We ran GGA-PBEsol on V substituting for Sn in LiNbO3-type ZnSnO3 [R3c] (1 in 8) (remark: doubtful: the k-mesh, or the interpolation on it, may be too coarse) and found that its M_tot per cell is 0.924 Bohr magnetons and its highest spin moment of any atom is 0.881 Bohr magnetons.
When ZnCr4V5(101) surface [P4/mmm, tetragonal] (11.4 Å film) is calculated with r2SCAN meta-GGA, the calculated bandgap energy is 0.0 eV.
When a neutral nitrogen interstitial defect in Au6Si [P4/mmm, tetragonal] (28-atom cell, Si-rich) is calculated with MACE-MPA-0 (machine-learned potential), the energy of formation is 1.9 eV.
When Mo5WTa6(001) surface [Immm, orthorhombic] (13.5 Å film) is calculated with r2SCAN meta-GGA, the WF is 4.7 eV.